DFT results

Ga2Sb4N3As3 (Pmm2) was studied in LDA, where its density of states within about 0.4 eV of the Fermi energy equals 0.242 states/eV per atom.

YZn2 (Imma) was studied in HSE06, where its density of states within about 0.4 eV of the Fermi energy equals 0.497 states/eV per atom, its modulus of rigidity (Hill average) equals 44.76 GPa, its modulus of elasticity (Hill average) equals 109.8 GPa, its ω_max(Γ) of the simulation cell equals 195.6 cm⁻¹, its νH equals 0.227 and its speed of sound (longitudinal, polycrystalline) equals 4.601 km/s.